{"compound": "In3GaAl2Te6", "space_group": "Cm, #8", "method": "rev-vdW-DF2", "E_mix (ref. Ga2AlTe3 and In2AlTe3, both C2/m) [meV atom⁻¹]": 8.359}
{"compound": "InGaAlTe3", "space_group": "Cm, #8", "method": "PBEsol+D3(BJ)", "remark": "doubtful: it includes the strain energy of another functional's geometry", "E_mix (ref. Ga2AlTe3 and In2AlTe3, both C2/m) [meV atom⁻¹]": 7.211}